Calculated properties

elemental silicon, Sb(Si)-Se(Si) complex, net spin 0 μB at charge +1 and 1 μB at charge 0 | HISS + one-dimensional multiphonon theory with HSE06 coupling (remark: it has rearranged away from the named sites; from an extrapolated curve; such values missed their lab check badly, and real capture can be far faster) | direct multiphonon capture cross-section at 300 K (electron capture at charge +1): 2.7e-14 cm²
elementary step *BN → *B + *N on the Si-terminated (10-12) surface of TaSi2 | harmonic transition-state theory on optB88-vdW//rev-vdW-DF2 (remark: the same calculation in rev-vdW-DF2 missed its lab check on barriers) | log10 of the forward rate constant in s⁻¹ (200 °C): 3.8 | log10 of the forward rate constant in s⁻¹ (300 °C): 5.4 | log10 of the forward rate constant in s⁻¹ (400 °C): 6.5
gas-phase silylation reaction Ni(CH2CHCH2)2 + Si2H6 → Ni(CH2CHCH2)(SiH3) + SiH3CH2CHCH2 | transition-state theory with Eckart tunneling on PW6B95-D3(BJ)//ωB97X-D3(BJ) (remark: not checked against measurements; overstated, as the saddle lies below the reactants) | log10 of the rate constant in cm³ molecule⁻¹ s⁻¹ (100 °C, high-pressure limit): -21.0 | log10 of the rate constant in cm³ molecule⁻¹ s⁻¹ (200 °C, high-pressure limit): -18.1 | log10 of the rate constant in cm³ molecule⁻¹ s⁻¹ (300 °C, high-pressure limit): -16.9 | log10 of the rate constant in cm³ molecule⁻¹ s⁻¹ (400 °C, high-pressure limit): -16.6
Hf5Ge3 (No. 193), r2SCAN structure | DFT-PBEsol | product ρλ of resistivity and mean free path (constant mean free path, along a): 30.6 ×10⁻¹⁶ Ω m² | product ρλ of resistivity and mean free path (constant mean free path, along c): 15.8 ×10⁻¹⁶ Ω m² | product ρλ of resistivity and mean free path (constant mean free path, from the conductivity's mean over directions): 23.4 ×10⁻¹⁶ Ω m²
a-In–Ga–Zn–O with cation ratio In:Ga:Zn = 5:1:3, O atom (bonded to 2 In and 2 Zn; 2.91 Å from the defect) at an O vacancy holding one H (charge +1; as H on metal; the missing O was bonded to 3 In and 1 Zn; nearest metals In at 2.0 Å, In at 2.4 Å, In at 2.5 Å, Zn at 2.9 Å and In at 3.4 Å) | DFT (r2SCAN) (remark: not checked against measurements; a learned potential made the glass; the structure isn't a minimum in HSE06; without the cell's charged background, about 0.2 eV higher per unit of positive charge; with the core hole its sign may differ) | initial-state O 1s binding-energy shift (relative to its element's mean in the defect-free film): 0.00 eV | initial-state O 1s binding-energy shift (relative to the same atom without the defect): -0.07 eV
gaseous Mo(CO)(PF3)⁺, sextet, cation of: carbonyl(trifluorophosphine)molybdenum | ωB97M-V//ωB97X-D3(BJ) (remark: a ground state's spin is unsure) | electronic energy of the quartet relative to the sextet: 0.13 eV
gas-phase reaction BH3 + H2O → BH2(OH) + H2 | ωB97M(2)//PBE0-D3(BJ) (remark: not checked against measurements; the barrier from the reactants' complex may be much higher) | activation enthalpy at 298 K (one step, from separated reactants): 38.7 kJ/mol
amorphous In-Ga-Zn oxide (In:Ga:Zn = 2:1:1), In atom (bonded to 5 O at 2.06 to 2.24 Å), defect-free, quenched sample 7 | LAK on r2SCAN geometries (remark: such values missed their lab check, which had only other elements; a learned potential made the glass) | quadrupole coupling C_Q of ¹¹⁵In: 148 MHz
corundum (aluminium oxide), N(O)-H(i) complex, charge +1, C1 symmetry, atom: the defect's H, with 1 N as neighbours | DFT (r2SCAN) | single-atom (Einstein) wavenumber (stiffest axis, with all other atoms held): 3202 cm-1 | single-atom (Einstein) wavenumber (middle axis, with all other atoms held): 1119 cm-1 | single-atom (Einstein) wavenumber (softest axis, with all other atoms held): 598 cm-1
the reaction ring-C6* → chain-C6* on Rh(111), chain-C6: a chain of bare carbon atoms, ring-C6: a ring of bare carbon atoms | RPBE//rev-vdW-DF2 (remark: not checked against measurements) | reaction energy (each species adsorbed separately): -0.43 eV
β-trisilicon tetranitride, Ge(N), in its lowest form at each charge | DFT (r2SCAN) (remark: not checked against measurements) | relaxation volume (charge -1, Fermi level at the valence band top): 12.8 Å³ | relaxation volume (charge -1, Fermi level at the conduction band bottom): 10.5 Å³ | slope of the formation energy with tensile biaxial strain in the (001) plane (charge -1, Fermi level at the valence band top): -271 meV/% | slope of the formation energy with tensile strain under uniaxial stress along [100] (charge -1, Fermi level at the valence band top, minimum over orientations): -232 meV/% | slope of the formation energy with tensile strain under uniaxial stress along [100] (charge -1, Fermi level at the valence band top, maximum over orientations): 116 meV/%
gas-phase DI process e⁻ + Co(SiH3)(CO)3 → 2e⁻ + Co(CO)3⁺ + SiH3 | ωB97M-V//ωB97X-D3(BJ) (remark: not checked against measurements; far from the other functionals; the double hybrid and the other functionals disagree) | thermochemical threshold energy at 0 K: 8.85 eV